Calculated properties

compound; system; theory; remark; activation barrier relative to the adsorbed reactant [eV]
reaction Ru(EtCp)(dmpd)* → Ru(CH3C(CH)CHC(CH2)CH3)(EtCp)* + H* on Ru(0001) precovered with 7.5 NH per nm²; 1.59 nm² cell, dmpd: 2,4-dimethylpentadienyl; rev-vdW-DF2; this method missed its lab check on clean surfaces' barriers; 0.65
surface reaction SiHCl_ads → SiH_ads + Cl_ads on single-crystal Mo(110); -; RPBE//rev-vdW-DF2; the barrier may be far too high, as the path may not begin at the reactant's lowest pose; 0.64